Computed values

With RPBE on rescaled r2SCAN geometries, we obtain for P bound to the N vacancy in zirconium nitride (ZrN) [No. 225] (remark: not checked against measurements) a log10 of the vacancies per host atom needed to trap half of the P (100 °C) of -72.2, a log10 of the vacancies per host atom needed to trap half of the P (400 °C) of -39.8 and a log10 of the vacancies per host atom needed to trap half of the P (800 °C) of -24.7.